PBEsol+U run on Pb2InVO6 [No. 123] finished: computed E_gap = 0.00 eV
rev-vdW-DF2 run on Mn2SbBr [No. 160], with the lattice vectors of Mn2AsBr finished: mean nearest-neighbor separation = 2.525 Å, ⟨dNN⟩ (Sb site, 4-fold coordination) = 2.645 Å
rev-vdW-DF2 run on Tl4Ga4SSe7 [No. 6], +1% isotropic strain within the (001) plane finished: longest S–neighbour distance in the first coordination sphere = 2.620 Å, ε⊥ (normal to the (001) plane) = -0.827 %
PET-OMat-S (machine-learned potential) run on Mn3Co3AsP2 [No. 189] finished: E_f = -0.49 eV per atom